Formula	Space group	System	Method	Remark	Magnetic moment [μB/atom]
rhombohedral Cu<sub>2</sub>CrBr<sub>6</sub>	R-3	-	rVV10+SOC	-	0.4
MnFeZn4	P4/mmm	+0.8% uniaxial strain along [100]	PBEsol	-	0.8
monoclinic MnSnNi<sub>10</sub>	C2/m	-	SOGGA	-	0.6
monoclinic Mn<sub>4</sub>S<sub>3</sub>Te	Cm	-	PBEsol+SOC	not the ground state	2.5
trigonal BaCo<sub>2</sub>O<sub>6</sub>	P-31m	-	HSE06	-	0.4
TiAs	P-6m2	-1% biaxial strain in the (0001) plane	PBEsol	-	0.4
hexagonal PrAuSn	P6<sub>3</sub>mc	-	optPBE-vdW	-	0.7
trigonal Ni<sub>3</sub>Co<sub>4</sub>Ge<sub>2</sub>	P-3m1	-	LDA	-	0.5
trigonal MgDyAlPb<sub>2</sub>	P3m1	-	HISS	-	0.9
trigonal VTe<sub>2</sub>	P-3m1	-	HISS	-	0.5
tetragonal Na<sub>3</sub>UO<sub>4</sub>	I4/mmm	-	TPSSh	-	0.1
CsGdS2	P63/mmc	-	PBEsol	-	1.8
rhombohedral FeF<sub>3</sub>	R-3c	-	r2SCAN	not the ground state	1.2
MnTiF6	Fm-3m	+2% uniaxial strain along [111], other dimensions held	PBEsol+U	-	0.6
trigonal V<sub>4</sub>ZrS<sub>5</sub>Se<sub>5</sub>	P3m1	-	MS-PBEl	-	0.3
tetragonal Cs<sub>2</sub>MnCl<sub>5</sub>Br	I4mm	-	PBEsol	-	0.3